{"compound": "trigonal Li1 Se2 Tl1 Zn1", "space_group": "P3m1", "system": "Sb dopant on a Se site (next to 1 Li and 3 Zn), 1-in-12 replacement", "method": "HSE06", "computed E_gap (HOMO-LUMO) [eV]": 0.000}
{"compound": "2H delafossite CuAlO2", "system": "Br dopant on an O site, 1-in-16 replacement", "method": "DD-r2SCANH", "computed E_gap (HOMO-LUMO) [eV]": 0.000}
{"compound": "stannite-type Cu2ZnSnSe4", "system": "Mg dopant on a Sn site, 1-in-5 replacement", "method": "GAM", "computed E_gap (HOMO-LUMO) [eV]": 0.000}
{"compound": "monoclinic Ca1 P4", "space_group": "P2_1/c", "system": "neutral vacant P site (3-fold site), 30 atoms/cell", "method": "PBEsol", "remark": "doubtful: the moment doesn't fit the electron count, so bands are partly filled on this k-mesh", "computed E_gap (HOMO-LUMO) [eV]": 0.000}
{"compound": "Cs2Ge3Te5", "space_group": "C2/m", "system": "Ba substituting for Cs, 1 in 6", "method": "MS1", "computed E_gap (HOMO-LUMO) [eV]": 0.000}
{"compound": "InGa3Al3Sb7", "space_group": "P1", "system": "neutral Sb vacancy (site 4 of 7), 28-atom cell", "method": "HSE06", "computed E_gap (HOMO-LUMO) [eV]": 0.000}
{"compound": "rhombohedral In4 S1 Se1 Te2", "space_group": "R3m", "system": "I dopant on a Te site (site 2 of 2), 1-in-8 replacement", "method": "rVV10", "computed E_gap (HOMO-LUMO) [eV]": 0.000}
{"compound": "monoclinic ordered GeS0.5Te0.5", "space_group": "Cc", "system": "neutral O interstitial, 32 atoms/cell", "method": "r2SCAN", "computed E_gap (HOMO-LUMO) [eV]": 0.000}
{"compound": "monoclinic As2 Ta1", "space_group": "C2/m", "system": "Zr dopant on a Ta site, dopant: Zr, 10%", "method": "rev-vdW-DF2", "computed E_gap (HOMO-LUMO) [eV]": 0.000}
{"compound": "cubic N1 Ta3 Zn2", "space_group": "P4_132", "system": "Hf dopant on a Ta site, 1-in-12 replacement", "method": "OFR2", "computed E_gap (HOMO-LUMO) [eV]": 0.000}
{"compound": "SnGeSi12", "space_group": "R3m", "system": "neutral Si-on-Sn antisite, 56-atom cell", "method": "PBEsol", "computed E_gap (HOMO-LUMO) [eV]": 0.037}
{"compound": "orthorhombic Ca2 O4 Sn1", "space_group": "Pbam", "system": "Au dopant on a Sn site, 1-in-4 replacement", "method": "PBEsol", "computed E_gap (HOMO-LUMO) [eV]": 0.148}
{"compound": "powellite (CaMoO4)", "system": "Pt dopant on a Mo site, 1-in-4 replacement", "method": "HISS", "computed E_gap (HOMO-LUMO) [eV]": 2.149, "total spin magnetic moment of the cell [Bohr magnetons]": 2, "maximum spin magnetic moment on a single atom [Bohr magnetons]": 0.701}
{"compound": "orthorhombic ordered Ta0.25Nb0.75N", "space_group": "Amm2", "method": "rev-vdW-DF2", "computed E_gap (HOMO-LUMO) [eV]": 0.000}
{"compound": "cubic Ga1 Mg1 Nb1 Os1", "space_group": "F-43m", "system": "neutral Nb antisite on the Mg site, 32 atoms/cell", "method": "HSE06", "computed E_gap (HOMO-LUMO) [eV]": 0.000}
{"compound": "Ga7P3Sb4", "space_group": "Cm", "system": "neutral P-on-Ga antisite (site 4 of 7), 42-atom cell", "method": "HSE06", "computed E_gap (HOMO-LUMO) [eV]": 0.000}
{"compound": "Pb7HgTe8", "space_group": "Pmmm", "system": "Bi substituting for Te (site 1 of 5), 1 in 16", "method": "HSE06", "computed E_gap (HOMO-LUMO) [eV]": 0.000}
{"compound": "monoclinic O12 Ru2 Y5", "space_group": "C2/m", "system": "Rh dopant on a Ru site, 1-in-4 replacement", "method": "AM05", "computed E_gap (HOMO-LUMO) [eV]": 0.028}
{"compound": "triclinic O2 Si1", "space_group": "P1", "system": "Nb dopant on a Si site (site 2 of 4), dopant: Nb, 25%", "method": "GW (G0W0 from r2SCAN)", "computed E_gap (HOMO-LUMO) [eV]": 4.098}
{"compound": "scheelite LuVO4", "system": "Ag dopant on a vanadium site, 1-in-4 replacement", "method": "HISS", "computed E_gap (HOMO-LUMO) [eV]": 2.563}
{"compound": "Pb2Sn4S3Se3", "space_group": "P2/m", "method": "HSE06", "computed E_gap (HOMO-LUMO) [eV]": 0.072}
{"compound": "tetragonal As4 Ga3 In2 Sb1", "space_group": "I-4m2", "system": "neutral Sb antisite on the Ga site (site 2 of 2), 30 atoms/cell", "method": "HSE06", "computed E_gap (HOMO-LUMO) [eV]": 0.000}
{"compound": "AgInPtO4", "space_group": "Imma", "system": "Ni substituting for Ag, 1 in 4", "method": "PBEsol", "remark": "doubtful: the moment doesn't fit the electron count, so bands are partly filled on this k-mesh", "computed E_gap (HOMO-LUMO) [eV]": 0.000}
{"compound": "monoclinic Ge6 S3 Se2 Te1", "space_group": "Cm", "system": "Al dopant on a Ge site (next to 4 S, 1 Se and 1 Te), dopant: Al, 5.56%", "method": "LDA", "computed E_gap (HOMO-LUMO) [eV]": 0.000}